Computed values

Task: estimate the DFT-PBEsol result for OsPt2Ni (space group P4/mmm, #123).
Answer: ΔEf 0.16 eV/atom

Task: estimate the PBE+D3(BJ) result for Mo4S3Se5 (space group P3m1, #156) (under biaxial strain of -0.8% in the (0001) plane).
Answer: strain energy Es 1.876 meV per atom and average in-plane stress (σxx + σyy)/2 (tensile > 0) -1.922 GPa

Q: What does DFT-PBEsol give for CsGeI3 (space group R3m)?
A: The K0 is 17 GPa.

Task: estimate the DFT (LDA) result for Sr2RuSnO6 (space group C2/m, #12).
Answer: density of states within about 0.2 eV of the Fermi energy 0.509 states/eV per atom, spin polarization near the Fermi level -95.08 % and max. atomic spin moment ms 1.216 Bohr magnetons

Task: estimate the DFT (LDA) result for CaMnSnO4 (space group Imma, #74).
Answer: max. atomic spin moment ms 4.372 Bohr magnetons

Task: estimate the DFT-PBEsol result for L11 CoPt (space group R-3m, #166).
Answer: mass per unit volume 16.16 g/cm3, average nearest-neighbor distance 2.621 Å, lattice constant a 2.665 Å, lattice constant c 12.73 Å and minimum pair distance r_min around Pt sites 2.621 Å
In experiments on CoPt (phase not stated), the density is 15.7 g/cm³ (X-ray density).

Task: estimate the DFT-PBE result for Ti6NbN7 (space group R-3m, #166) (uniaxial strain ∥ [0001]: -0.75%).
Answer: lattice constant a 3.022 Å, lattice constant c 51.64 Å, mass per unit volume 5.833 g/cm3, average nearest-neighbor distance 2.126 Å, shortest center-to-vertex distance in the Ti coordination polyhedron 2.110 Å and d_max from Ti to its first coordination shell 2.128 Å

Q: What does DFT-PBE give for a free-standing 2D crystal of bismuth sulfide (Bi2S3)?
A: The electron affinity is 5.37 eV.

Q: What does LAK give for a free-standing 2D crystal of SnBiSbTe4 (remark: doubtful)?
A: The electron affinity is 4.11 eV.

Task: estimate the SCAN result for PbSbO3 (space group Pm-3m, #221).
Answer: calculated energy gap 0.00 eV

Q: What does GFN1-xTB (tight binding) give for SiGe (space group P-3m1) (+4.5% biaxial strain in the (0001) plane)?
A: The strain energy Es is 41.94 meV per atom and the average in-plane stress (σxx + σyy)/2 (tensile > 0) is 5.694 GPa.

Q: What does DFT-PBE give for cubic aluminum nitride (space group F-43m, #216)?
A: The lattice constant a is 4.401 Å, the mass per unit volume is 3.194 g/cm3, the average nearest-neighbor distance is 1.906 Å, the shortest center-to-vertex distance in the N coordination polyhedron is 1.906 Å and the d_max from N to its first coordination shell is 1.906 Å.
Experimentally, it has a = 4.37 Å (zincblende). Experimentally, AlN (wurtzite, P63mc) has a density of 3.3 g/cm³ (298 K).